Calculated properties

At the r2SCAN+U level, AlCr7O12 (space group R3) shows a formation energy from the elements of -2.50 eV/atom.

At the r2SCAN+rVV10 level, NiSi2Se5F (space group #1) shows a ρ_calc of 4.06 g/cm^3, a ΔE vs. competing phases of 46 meV per atom, a cohesive energy Ec of 4.04 eV/atom and a Fermi-level density of states of 0.15 per eV per atom.

When Mn2SiO4 (tephroite, Pnma) is measured, the density is 4.044 g/cm³. According to r2SCAN meta-GGA, Mn2SiO4 (space group R-3) has a ρ_calc of 3.57 g/cm^3, a ΔE vs. competing phases of -20 meV per atom and a cohesive energy Ec of 5.64 eV/atom.

According to spin-polarised G0W0 from r2SCAN, LiBi2OsO6 (space group #146) (start: r²SCAN) has a r²SCAN-based G₀W₀ offset of the lowest unoccupied d level above the conduction band edge of 0.00 eV.

According to DFT (PBEsol), Lu2Ta5V3Fe20 (space group #119) has a bulk modulus B0 of 148 GPa.

According to r2SCAN+rVV10, CuSeS3 (space group #2) has a formation energy from the elements of -0.10 eV/atom.

At the r2SCAN meta-GGA level, LuGa3O6 (space group #14) shows a ρ_calc of 6.84 g/cm^3, a ΔE vs. competing phases of 76 meV per atom and a cohesive energy Ec of 5.47 eV/atom.

At the r2SCAN meta-GGA level, Y2CrZrO6 (space group #14) shows a magnetic moment per atom of 0.00 μB per atom.

According to r2SCAN meta-GGA, Ca3Al2F12 (space group #230) has a cell volume per atom of 12.6 Å³/atom.

According to HSE06 hybrid DFT, CoTi2WN5 (space group #8) has a formation energy from the elements of -0.86 eV/atom.

According to r2SCAN meta-GGA, SrRu2SiBi2 (space group P21/m) has a cell volume per atom of 23.7 Å³/atom.

According to r2SCAN meta-GGA, InWO (space group #147) has a cell volume per atom of 16.9 Å³/atom.